HSE06 on r2SCAN geometries gives an O atom (bonded to 4 In; 2.76 Å from the defect) at an O vacancy with one H 2.7 Å away (charge -1; as H on metal; the missing O was bonded to 3 In and 1 Zn; the metals nearest to the vacant site are In at 1.5 Å, In at 2.1 Å, Zn at 2.2 Å, In at 2.4 Å and In at 3.7 Å) in amorphous indium-zinc oxide (2:1 In:Zn) (remark: such values missed their lab check; a learned potential made the glass; it may ionize in a larger cell; metals trap two of the electrons, and in HSE06 such forms are almost never as stable as charge +1) a ¹⁷O quadrupole coupling C_Q (eQV_zz/h) of 2.10 MHz.
r2SCAN+rVV10 gives Ru at the coincidence interface of Rh(111) with two sheets of graphene (one solute atom per 0.81 nm², matched at 13:16 surface cells, rotated by 13.9°, graphene strained by -1.6% and -1.6%) (remark: the same calculation in r2SCAN missed its lab check; an idealized interface, with no sites tried inside the graphene; the host has moments that may be an artifact) a Rice-Wang strengthening energy per solute atom (negative if embrittling) with the solute on the graphene fracture surface of 5.50 eV and a ΔW_sep per area, solute on the graphene fracture surface of 1.09 J m⁻².
B2GP-PLYP-D3(BJ)//ωB97X-D3(BJ) gives gaseous Ru(CO)(tBu-dad) (name: carbonyl(1,4-di-tert-butyl-1,4-diazabutadiene)ruthenium) (remark: not checked against measurements) a vertical detachment energy of the anion of 1.58 eV.
RPBE ΔSCF on r2SCAN+rVV10 geometries predicts that an I atom (bonded to H, and to Ti of the surface) of intact adsorbed HI on TiN(100) (clean surface) (areal coverage of 0.86 per square nanometer) (remark: its lab check passed, but had no case like this; at best metastable, as a reacted form is lower) has an I 3d5/2 BE (vs. EF, one-point calibration to experiment) of 621.19 eV.
rev-vdW-DF2 predicts that an ordered monolayer of the phosphonic acid C4H11O3P (R-PO(OH)2 → RPO3H* + ½ H2, R = butyl) on bare Ti(0001) substrate (4.49 molecules/nm², 1 per cell) (remark: this kind of calculation missed its lab check; r2SCAN+rVV10's magnetism here may be an artefact; such tilts were far too large; without spin, though the layer may be magnetic) has a tilt angle of the tails relative to the surface normal of 23 °.
r2SCAN ΔSCF on r2SCAN+rVV10 geometries predicts that an Al atom (in C4H10AlO; bonded to O and C, and to 2 O of the surface) of the adsorbed product of the step O-H* + AlMe2(OiPr) → O-AlMe(OiPr)* + CH4 on amorphous Ta2O5 with 4.7 OH per nm² (coverage 0.79 per nm²) (remark: its lab check passed, but had no case like this; one small patch, and a learned potential made the glass; the surface is metastable, as it has a lower form; its calibration, in a metal, may not carry over; the product may have lower forms) has an Al 2p3/2 BE (vs. E_vac of the adsorbate-free surface, one-point calibration to experiment) of 78.21 eV.
r2SCAN+rVV10 predicts that an oxygen adatom on aluminum (100) (remark: this method missed its lab check on barriers; the adatom is metastable, as it's lower once it enters or rearranges the surface; it may sink or react before it hops; the adatom is partly embedded, or the surface buckles under it) has an Ea for hopping along the fast-diffusion direction of 0.357 eV.
ωB97M-V//ωB97X-D3(BJ) predicts that gaseous Rh(CH3CH2O)Cl2 has a ground-state spin multiplicity of 1.